{"compound": "Nb", "space_group": "Im-3m", "system": "in tension along [100], other stresses relaxed", "method": "DFT (r2SCAN)", "remark": "past the first instability in r2SCAN", "spacing of the Nb-Nb neighbours stretched most by the load at 7.5% strain in tension [Å]": 3.551, "spacing of the Nb-Nb neighbours stretched most by the load at 10% strain in tension [Å]": 3.634, "spacing of the Nb-Nb neighbours stretched most by the load at 12.5% strain in tension [Å]": 3.716, "spacing of the Nb-Nb neighbours stretched most by the load at 15% strain in tension [Å]": 3.799, "spacing of the Nb-Nb neighbours stretched most by the load at 17.5% strain in tension [Å]": 3.881, "spacing of the Nb-Nb neighbours stretched most by the load at 18.8% strain in tension [Å]": 3.923}